Simulation summary

Sn4C2AsSe in P-6m2
functional: PET-MAD-S 1.6 (machine-learned potential)
elastic stiffness coefficient c44: 42.18 GPa
Poisson's ratio νH in the Hill approximation: 0.293
longitudinal wave speed cL in a polycrystal: 4.401 km/s
transverse wave speed cT in a polycrystalline solid: 2.383 km/s
ΘD (elastic): 298.5 K

Mg₆TiO₈ in Fm3̄m
functional: r2SCAN meta-GGA
remark: doubtful
CBM effective mass: 3.06 m_e

Ag3Au3Sn2 in R3m, on the lattice of Ag3Cu3Sn2
functional: r2SCAN meta-GGA
theoretical electronic band gap: 0.00 eV

Ti₆In₂O in P3̄m1, P3̄m1 starting geometry
functional: DFT (PBEsol)
volume: 15.7 Å³/atom

Sn₆Ge₅Si in P3m1
functional: SevenNet-l3i5 (machine-learned potential)
isotropic shear modulus μ (Hill approximation): 16.01 GPa
VRH Young's modulus: 43.12 GPa
elastic stiffness coefficient c11: 66.41 GPa
elastic stiffness coefficient c12: 35.02 GPa
elastic stiffness coefficient c13: 36.04 GPa
elastic stiffness coefficient c33: 76.83 GPa

C₄Se₆ in P2₁/c
functional: rVV10
theoretical Eg^dir: 1.058 eV

Ga₃BP₄ in I4̄2m, ordered, space group Fmm2
functional: r2SCAN meta-GGA
ρ: 4.020 g cm⁻³
avg. NN distance rNN: 2.148 Å
lattice parameter a: 5.226 Å
lattice constant c: 20.81 Å

SnF4 in C2/c, at 4 GPa
functional: HISS
theoretical electronic band gap: 6.78 eV

BaLa₂MnS₅ in I4/mcm, in the ferromagnetic phase
functional: DFT (PBEsol)
theoretical electronic band gap: 0.24 eV

Sr2B2SiO7 in P-421m
functional: r2SCAN meta-GGA
ρ: 4.171 g cm⁻³
avg. NN distance rNN: 1.662 Å
lattice parameter a: 7.251 Å
lattice constant c: 5.102 Å
average distance from the Sr site to its 8 nearest neighbors: 2.558 Å

LaMoN₃ in P2₁/m, -1% equibiaxial strain in (001)
functional: GAM
volume: 17.1 Å³/atom

LaYAg₃Zn in Cm, -2% equibiaxial strain in (100)
functional: SevenNet-l3i5 (machine-learned potential)
E_strain: 3.467 meV atom⁻¹
average in-plane stress (tensile positive): -1.244 GPa